First-principles data

r2SCAN meta-GGA predicts that Cu15Zn20FeS36 [P3m1] has a ρ_calc of 4.31 g cm⁻³, a signed distance to the hull of all other phases (positive above) of 22 meV atom⁻¹, a crystal binding energy relative to isolated atoms of 3.43 eV/atom and a total DOS at the Fermi energy of 0.40 per eV per atom. r2SCAN meta-GGA gives Sr2AgSc2Ge2VO12 [I4_1/acd] an atomic volume of 13.1 Å³/atom.